First-principles data

1. fluorinated monoclinic ZrO2(-111), with 18.0 F per nm², reaction Zr* + 4 F* + 4 CH3OH(g) → Zr vacancy + Zr(OCH3)4(g) + 4 HF(g) at a top Zr atom (originally bonded to 6 F; already out on the surface, 6.4 Å from its lattice site), in a rebuilt form of the surface, 1.33 nm² cell: RPBE//r2SCAN+rVV10 (remark: r2SCAN+rVV10 missed its lab check on which materials etch; the surface has many rebuilt forms, and lower ones may exist; the surface is metastable, as it has a lower form) overall reaction energy, normalized per atom removed 3.03 eV
2. six-coordinated surface site of GaF$_3$(01$\bar{1}$2), reaction Ga* + 3 F* + 3 H(Me2amd)(g) → Ga vacancy + Ga(Me2amd)3(g) + 3 HF(g) (Me2amd = N,N'-dimethylacetamidinate) at a top Ga atom (originally bonded to 6 F), 2.01 nm² supercell: r2SCAN+rVV10 (remark: this method missed its lab check on which materials etch) overall reaction energy, normalized per atom removed 4.74 eV
3. LaCl$_3$ (10$\bar{1}$0), reaction La* + 3 Cl* + 3 HCOOH(g) → La vacancy + La(HCOO)3(g) + 3 HCl(g) at a top La atom (originally bonded to 8 Cl), 1.96 nm² supercell: RPBE//r2SCAN+rVV10 (remark: r2SCAN+rVV10 missed its lab check on which materials etch) overall reaction energy, normalized per atom removed 2.18 eV
4. β-ZrF4(-111), reaction Zr* + 4 F* + 2 NH3(g) → Zr vacancy + ZrF4(NH3)2(g) at a top Zr atom (originally bonded to 6 F), 1.80 nm² cell: r2SCAN+rVV10 (remark: not checked against measurements) overall reaction energy, normalized per atom removed 0.83 eV
5. β-PbF$_2$(111) surface, reaction Pb* + 2 F* + 2 C2H6(g) → Pb vacancy + Pb(C2H5)2(g) + 2 HF(g) at a top Pb atom (originally bonded to 7 F), 1.35 nm² supercell: r2SCAN+rVV10 (remark: this method missed its lab check on which materials etch; may include a rearrangement of the surface; the vacancy's form may be peculiar to r2SCAN+rVV10) overall reaction energy, normalized per atom removed 6.05 eV
6. HfOF$_2$ in the amorphous phase, reaction Hf* + 4 F* + Hacac(g) → Hf vacancy + HfF3(acac)(g) + HF(g) at a top Hf atom (originally bonded to 6 F), 1.39 nm² supercell: HSE06-D3(BJ)//r2SCAN+rVV10 (remark: r2SCAN+rVV10 missed its lab check on which materials etch; one site of one small amorphous model) overall reaction energy, normalized per atom removed 2.25 eV
7. bulk SnF4 [I4/mmm], etch reaction SnF4(s) + 2 CH3CN(g) → SnF4(CH3CN)2(g): r2SCAN+rVV10 overall reaction energy, normalized per atom removed 0.67 eV
8. fluorinated Y$_2$O$_3$(111) surface of the bixbyite phase at a F coverage of 3.1 nm⁻², reaction Y* + 3 F* + HNMe2(g) → Y vacancy + YF2(NMe2)(g) + HF(g) at a top Y atom (originally bonded to 3 O and 3 F), 1.94 nm² supercell: HSE06-D3(BJ)//r2SCAN+rVV10 (remark: r2SCAN+rVV10 missed its lab check on which materials etch) overall reaction energy, normalized per atom removed 9.86 eV
9. HfF$_4$ (bulk) [C2/c], etch reaction HfF4(s) + 3 H2O(g) → HfF(OH)3(g) + 3 HF(g): ωB97M-V//r2SCAN+rVV10 (remark: only r2SCAN+rVV10 has a lab check's verdict) overall reaction energy, normalized per atom removed 4.28 eV
10. NiF$_2$ (bulk) [P42/mnm], etch reaction NiF2(s) + 2 HBr(g) → NiBr2(g) + 2 HF(g): ωB97M-V//r2SCAN+rVV10 (remark: only r2SCAN+rVV10 has a lab check's verdict) overall reaction energy, normalized per atom removed 2.12 eV
11. CaF$_2$ (bulk) [Fm-3m], etch reaction CaF2(s) + C2H6(g) → CaF(C2H5)(g) + HF(g): HSE06-D3(BJ)//r2SCAN+rVV10 (remark: only r2SCAN+rVV10 has a lab check's verdict) overall reaction energy, normalized per atom removed 7.39 eV
12. CuBr (110), reaction Cu* + Br* + Hhfac(g) → Cu vacancy + Cu(hfac)(g) + HBr(g) at a top Cu atom (originally bonded to 3 Br), 1.78 nm² supercell: rev-vdW-DF2//r2SCAN+rVV10 (remark: r2SCAN+rVV10 missed its lab check on which materials etch; the whole slab distorted, so it may not be the real surface) overall reaction energy, normalized per atom removed 2.66 eV